According to r2SCAN+U, brackebuschite (HMnO₉Pb₂V₂) has an average Bader charge of Pb of 1.54 e, an average Bader charge of Mn of 1.89 e, an average Bader charge of V of 2.26 e, an average Bader charge of O of -1.13 e and an average Bader charge of H of 0.64 e.
According to r2SCAN meta-GGA, MoRu₃Zr₄ (P4/mmm) has an average Bader charge of Zr of 1.43 e, an average Bader charge of Mo of -1.11 e and an average Bader charge of Ru of -1.54 e.
According to r2SCAN meta-GGA, Co₈Pt₃ (C2/m) has an average Bader charge of Co of 0.32 e and an average Bader charge of Pt of -0.86 e.
According to r2SCAN meta-GGA, Al₂CoIr (P4/mmm) has an average Bader charge of Co of -1.22 e, an average Bader charge of Ir of -3.08 e and an average Bader charge of Al of 2.15 e.
According to r2SCAN meta-GGA, CHf₂N₄ (P3̄m1) has an average Bader charge of Hf of 2.48 e, an average Bader charge of C of 1.78 e and an average Bader charge of N of -1.68 e.
According to r2SCAN+rVV10, C₄H₁₀CaN₂O₅ (P1̄) has an average Bader charge of Ca of 1.65 e, an average Bader charge of C of 1.02 e, an average Bader charge of O of -1.30 e, an average Bader charge of N of -1.17 e and an average Bader charge of H of 0.31 e.
According to r2SCAN meta-GGA, AlBaCa₂ (P4mm) has an average Bader charge of Ba of 0.87 e, an average Bader charge of Ca of 0.49 e and an average Bader charge of Al of -1.85 e.
At the r2SCAN meta-GGA level, Sc₃Zn₃Zr₂ (Immm) shows an average Bader charge of Sc of 1.41 e, an average Bader charge of Zr of 0.02 e and an average Bader charge of Zn of -1.42 e.